{"formula": "YbHg₃", "sg": "P6₃/mmc, No. 194", "case": "(101̄0) surface, 11.2 Å film", "xc": "mBEEF", "remark": "doubtful", "density of electronic states g(E) within roughly 0.2 eV on either side of the Fermi level [states/eV per atom]": 0.379}
{"formula": "RbMgP", "sg": "P4/nmm, No. 129", "xc": "TASK", "orientationally averaged effective hole mass (harmonic average) [m0]": 0.859}
{"formula": "Ba₃In₂As₄", "sg": "C2/m, No. 12", "case": "(010) surface, 8.8 Å film", "xc": "PBEsol", "surface energy [J/m2]": 0.63}
{"formula": "LaInAl", "sg": "Pnma, No. 62", "xc": "PBEsol", "formation energy from the elements [eV/atom]": -0.49}
{"formula": "Y₃CuGeS₇", "sg": "P6₃, No. 173", "case": "P_S (site 3 of 3), 1 in 14", "xc": "PBEsol", "remark": "doubtful", "total spin magnetic moment of the cell [μ_B]": 0.327, "maximum local spin moment [μ_B]": 0.070}
{"formula": "Bi2Te2Se", "sg": "P21/m", "case": "(001) surface, 11.9 Å film", "experiment": "Bi2Te2Se (R-3m): band gap 0.3 eV (n-type)", "xc": "HISS", "calculated smallest direct gap [eV]": 0.990}
{"formula": "Pd5SnGe", "sg": "P4/mmm", "case": "neutral Sn vacancy, 28-atom cell, from the pure elements", "xc": "PET-OMat-S (machine-learned potential)", "formation enthalpy [eV]": 3.03}
{"formula": "elemental sulfur", "sg": "P3₂21, No. 154", "case": "Pb_S, 1 in 54", "xc": "r2SCAN", "a-axis length [Å]": 4.715, "cell length c [Å]": 4.362, "mean distance between the dopant and its 2 nearest neighbours [Å]": 2.656}
{"formula": "La2Pd2In", "sg": "P4/mbm", "case": "neutral La vacancy, 30-atom cell, from the pure elements", "xc": "LAK", "remark": "doubtful: it includes the strain energy of another functional's geometry", "formation enthalpy [eV]": 2.49}
{"formula": "CaIrIn₄", "sg": "Pmma, No. 51", "case": "(001) surface, 22.3 Å film", "xc": "PET-MAD-S 1.6 (machine-learned potential)", "surface energy [J/m2]": 0.90}
{"formula": "YScInN3", "sg": "P4/nmm", "case": "(100) surface, 9.9 Å film", "xc": "HSE06", "CBM depth below vacuum [eV]": 2.80}
{"formula": "Na₄InBr₅", "sg": "I4/m, No. 87", "case": "(110) surface, 13.5 Å film", "xc": "N12", "calculated smallest direct gap [eV]": 2.928}